Computed values

Co2Pt5Sn (I4/mmm, No. 139), constrained to the Ni5Co2Sn lattice by DFT-LDA => net moment 0.44 μB per atom
Cs2NaVI6 (P-3m1), +3% shear strain between [1-100] and [0001] by DFT (r2SCAN) => net moment 0.20 μB per atom
Mn3PtNi4 (I4/mmm) by DFT (r2SCAN) => net moment 1.68 μB per atom
Ce2CuRuSi2 (P-4m2, No. 115), (001)-plane biaxial strain: +1.5% by DFT-LDA => net moment 0.14 μB per atom